[vdW-DF-cx] Hf2Pt2AlSb (space group I-42d), (110) surface, 4.4 Å film: work function φ = 3.8 eV